Computed values

Task: estimate the DFT (PBEsol) result for Sr2RuSnO6 (space group C2/m) (+1% uniaxial strain along [100]).
Answer: net magnetization 0.20 μ_B/atom